First-principles data

With r²SCAN, we obtain for La$_6$Si$_2$N (space group P2$_1$/c, No. 14) a volume dependence of the magnetic moment, ∂ln m/∂ln V of 2.28 and a bulk modulus of elasticity of 42.0 GPa. Calculations on SrNi$_3$Rh$_4$O$_{12}$ (space group Im-3, No. 204) with r2SCAN+U yield a volume dependence of the magnetic moment, ∂ln m/∂ln V of 1.23 and a bulk modulus of elasticity of 214 GPa.